Simulation summary

tetragonal InBa3Se4Cl (I4/mcm), neutral barium-site vacancy (9-fold site), 36-atom supercell by r²SCAN (remark: doubtful: the moment doesn't fit the electron count, so bands are partly filled on this k-mesh) => cell spin magnetic moment 1.257 μ_B, maximum atom-resolved spin moment 0.123 μ_B